When one Cu atom on free-standing monolayer GaS with one S vacancy in the upper face is calculated with rev-vdW-DF2 on r²SCAN+rVV10 geometries (remark: not checked against measurements; a trap on the path costs more to leave; from below, a trap on the path costs more to leave; leaving the opening costs more), the out-of-plane diffusion barrier across the sheet from the top side, from the landing site is 1.46 eV and the through-sheet diffusion barrier from below, starting at the landing site is 0.58 eV.

When one Sc atom on a free-standing graphene monolayer with a divacancy and 4 substitutional O at its rim is calculated with r²SCAN+rVV10 (remark: not checked against measurements; leaving the opening costs more), the permeation barrier across the sheet, referenced to the landing site is 0.78 eV and the penetration barrier through the sheet from the most stable site is 1.26 eV.

When single Sc atom on freestanding monolayer h-BN with a tetravacancy (one B and its three nearest neighbours missing) is calculated with r²SCAN+rVV10 (remark: not checked against measurements; the atom falls into the opening, which then holds it; leaving the opening costs more), the permeation barrier across the sheet, referenced to the landing site is 0.00 eV.

We ran r²SCAN+rVV10 on lone Re adatom on a suspended 1H-MoS<sub>2</sub> sheet, one layer thick, with a 21.8° tilt boundary of pentagons and heptagons with Mo-Mo bonds (remark: not checked against measurements; the saddle is unconfirmed; leaving the opening costs more) and found that its permeation barrier across the sheet, referenced to the landing site is 0.75 eV.

When one Au atom on free-standing monolayer 1H-TaS2 with two S vacancies, one in each face and as close as they can be is calculated with RPBE on rev-vdW-DF2 geometries (remark: not checked against measurements; leaving the opening costs more), the permeation barrier across the sheet, referenced to the landing site is 1.36 eV.

We ran HSE06+rVV10 on r²SCAN+rVV10 geometries on single Pb atom on freestanding pristine monolayer WSe<sub>2</sub> in the 1H phase (remark: not checked against measurements; assumes that the spin changes freely) and found that its permeation barrier across the sheet, referenced to the landing site is 6.09 eV.

When one Ir atom on free-standing pristine monolayer 1H-WSe2 is calculated with RPBE on r²SCAN+rVV10 geometries (remark: not checked against measurements; a trap on the path costs more to leave), the permeation barrier across the sheet, referenced to the landing site is 1.71 eV.

We ran rev-vdW-DF2 on r²SCAN+rVV10 geometries on Zn (single atom) / free-standing pristine 1L 1T-PtSe<sub>2</sub> (remark: not checked against measurements; a trap on the path costs more to leave) and found that its permeation barrier across the sheet, referenced to the landing site is 1.71 eV.

When a lone tungsten (W) atom on free-standing monolayer h-BN with an isolated B vacancy, lattice stretched 4% in both in-plane directions is calculated with r²SCAN+rVV10 (remark: not checked against measurements; assumes that the spin changes freely; leaving the opening costs more), the permeation barrier across the sheet, referenced to the landing site is 0.69 eV.

We ran r²SCAN+rVV10 on a lone lithium (Li) atom on free-standing monolayer h-BN with an isolated B vacancy, lattice stretched 2% in both in-plane directions (remark: not checked against measurements; leaving the opening costs more) and found that its permeation barrier across the sheet, referenced to the landing site is 1.36 eV.

We ran RPBE on r²SCAN+rVV10 geometries on one W atom on free-standing monolayer graphene with three missing atoms forming a trivacancy (remark: not checked against measurements; may not be converged; leaving the opening costs more) and found that its permeation barrier across the sheet, referenced to the landing site is 0.36 eV.

We ran rev-vdW-DF2 on r²SCAN+rVV10 geometries on lone cobalt adatom on suspended monolayer 1H-WSe<sub>2</sub> with one W and three of its coordinating Se atoms missing, cut from the upper surface (remark: not checked against measurements; assumes that the spin changes freely; leaving the opening costs more) and found that its out-of-plane diffusion barrier across the sheet from the top side, from the landing site is 0.24 eV.

We ran RPBE on r²SCAN+rVV10 geometries on isolated Ru atom on substrate-free 1T-HfS<sub>2</sub> single layer with a cross-layer S vacancy pair on nearest-neighbour top and bottom sites (remark: not checked against measurements; leaving the opening costs more) and found that its permeation barrier across the sheet, referenced to the landing site is 1.48 eV.

When single Pd atom on freestanding monolayer 1H-WSe<sub>2</sub> with an O_Se substitutional defect in the upper face is calculated with HSE06+rVV10 on r²SCAN+rVV10 geometries (remark: not checked against measurements), the out-of-plane diffusion barrier across the sheet from the top side, from the landing site is 3.47 eV and the through-sheet diffusion barrier from below, starting at the landing site is 3.65 eV.

We ran HSE06+rVV10 on r²SCAN+rVV10 geometries on one Mo atom on free-standing monolayer h-BN with a single B vacancy, at 6% biaxial tension (remark: not checked against measurements; leaving the opening costs more) and found that its permeation barrier across the sheet, referenced to the landing site is 0.43 eV.

When V (single atom) / free-standing pristine 1L 1T-PtSe<sub>2</sub> is calculated with r²SCAN+rVV10 (remark: not checked against measurements; a trap on the path costs more to leave), the permeation barrier across the sheet, referenced to the landing site is 0.27 eV.

We ran rev-vdW-DF2 on r²SCAN+rVV10 geometries on lone Y adatom on a suspended 1H-MoS<sub>2</sub> sheet, one layer thick, with a 21.8° tilt boundary of pentagons and heptagons with Mo-Mo bonds (remark: not checked against measurements) and found that its permeation barrier across the sheet, referenced to the landing site is 4.11 eV.

We ran rev-vdW-DF2 on r²SCAN+rVV10 geometries on isolated Ir atom on substrate-free 1T-ZrS<sub>2</sub> single layer with a cross-layer S vacancy pair on nearest-neighbour top and bottom sites (remark: not checked against measurements; the empty opening is metastable; leaving the opening costs more) and found that its permeation barrier across the sheet, referenced to the landing site is 1.54 eV.

When isolated Au atom on substrate-free 1T-SnS<sub>2</sub> single layer with a cross-layer S vacancy pair on nearest-neighbour top and bottom sites is calculated with rev-vdW-DF2 on r²SCAN+rVV10 geometries (remark: not checked against measurements; leaving the opening costs more), the permeation barrier across the sheet, referenced to the landing site is 1.00 eV.

We ran RPBE on r²SCAN+rVV10 geometries on one Li atom on free-standing monolayer 1H-MoS2 with a vacancy of one Mo and all its six S neighbours (remark: not checked against measurements; the empty opening is metastable; leaving the opening costs more) and found that its permeation barrier across the sheet, referenced to the landing site is 0.06 eV.

We ran HSE06+rVV10 on r²SCAN+rVV10 geometries on one Mn atom on free-standing monolayer 1H-WSe2 with a vacancy of one W and three of its Se neighbours (cut from the upper face) (remark: not checked against measurements; leaving the opening costs more) and found that its out-of-plane diffusion barrier across the sheet from the top side, from the landing site is 0.05 eV and its through-sheet diffusion barrier from below, starting at the landing site is 0.01 eV.

When one gold atom on free-standing graphene with a six-atom hole (one ring) whose 6 rim atoms each carry one fluorine atom is calculated with r²SCAN+rVV10 (remark: not checked against measurements), the permeation barrier across the sheet, referenced to the landing site is 1.78 eV.

When single Ir atom on freestanding pristine monolayer MoSe<sub>2</sub> in the 1H phase is calculated with r²SCAN+rVV10 (remark: not checked against measurements), the permeation barrier across the sheet, referenced to the landing site is 1.09 eV and the penetration barrier through the sheet from the most stable site is 1.16 eV.

When single K atom on suspended single-layer 1H-WS<sub>2</sub> with one V_S in the top face is calculated with r²SCAN+rVV10 (remark: not checked against measurements), the out-of-plane diffusion barrier across the sheet from the top side, from the landing site is 11.18 eV and the through-sheet diffusion barrier from below, starting at the landing site is 10.80 eV.